Formula & Symmetry & Case & Theory & Remark & Result \\
\hline
tetragonal CaTaGe & P4/nmm, no. 129 & - & r2SCAN+SOC & - & N(E) within ~0.2 eV of E_F 0.478 states/eV per atom \\
tetragonal SrNi2Si2 & I4/mmm, no. 139 & - & MS0 & - & N(E) within ~0.2 eV of E_F 0.568 states/eV per atom \\
rhombohedral PbSi3Ge4 & R3m, no. 160 & -2.25% biaxial strain parallel to (0001) & r²SCAN & - & N(E) within ~0.2 eV of E_F 0.155 states/eV per atom; E_strain 10.84 meV atom⁻¹; mean in-plane stress σ_∥ (positive = tensile) -3.476 GPa \\
hexagonal Ti2CuC & P63/mmc, no. 194 & - & WC & - & N(E) within ~0.2 eV of E_F 0.970 states/eV per atom \\
orthorhombic TaMo2N & Cmmm, no. 65 & - & r2SCAN+rVV10 & - & N(E) within ~0.2 eV of E_F 0.566 states/eV per atom; average Fermi velocity 4.428 10⁵ m/s \\
tetragonal Ta3In & P4/mmm, no. 123 & ε_[001] = +1.6%, uniaxial & HSE06 & - & N(E) within ~0.2 eV of E_F 0.391 states/eV per atom; average Fermi velocity 4.958 10⁵ m/s \\
tetragonal MgMoAu2 & P4/mmm, no. 123 & - & LDA & doubtful & N(E) within ~0.2 eV of E_F 0.489 states/eV per atom \\
CdAlF6 & R-3 & - & r2SCAN+SOC & - & N(E) within ~0.2 eV of E_F 1.209 states/eV per atom \\